r²SCAN+rVV10 predicts that a free-standing (112) film of 8 cation layers cut from tetragonal (P42/nmc) Hf0.5Zr0.5O2 (indexed on a 3.6 × 3.6 × 5.2 Å cell, Hf and Zr in alternate planes, with 1 × (3 O replaced by 2 N) on each face per 37 Å² cell) (remark: not checked against measurements; it may have no barrier to the lower form; only metastable; the k-mesh can miss a band edge) has an electron affinity (from the bulk band edge, face with the higher vacuum level) of 1.48 eV and an electron affinity (from the bulk band edge, face with the lower vacuum level) of 1.41 eV. scalar-relativistic ωB97M-V predicts that an isolated neutral B–P atom pair (lowest state found, E(AB) − E(A) − E(B)) (remark: not checked against measurements) has an interaction energy (0.07 Å apart) of 9753.7 eV, an interaction energy (0.1 Å apart) of 5798.4 eV, an interaction energy (0.125 Å apart) of 4078.5 eV, an interaction energy (0.15 Å apart) of 3018.4 eV, an interaction energy (0.2 Å apart) of 1838.1 eV and an interaction energy (0.25 Å apart) of 1217.9 eV. PBEsol ΔSCF on r²SCAN+rVV10 geometries predicts that a surface O atom (bonded to H and Ta, and to Hf of the adsorbate; 0.9 Å below the adsorbate-free surface's top heavy atom; one of 2 alike) beside the adsorbed product of the step O-HfCl3* + H2O → O-HfCl2(OH)* + HCl (earlier: HfCl4 binds at O-H and loses Cl as HCl) on amorphous Ta2O5 with 4.7 OH groups/nm² (coverage = 0.79/nm2) (remark: its lab check passed, but had no case like this; one small patch, and a learned potential made the glass; the surface is metastable, as it has a lower form; the product may have lower forms) has a core-level O 1s binding energy (from the vacuum level of the adsorbate-free surface, calibrated to one measured line) of 536.67 eV and a core-level O 1s binding-energy shift (relative to the substrate's own line) of 1.33 eV. rev-vdW-DF2 with HSE06 band edges predicts that an oxygen interstitial in zinc-blende InSb (F-43m) (μ_i = μ_i(pure element) for every species) (remark: an unsure finite-size correction; a lower state may be missing; not checked against measurements) has a formation energy with Fermi level in mid gap of -1.04 eV and a most stable charge with Fermi level in mid gap of 0.00 e.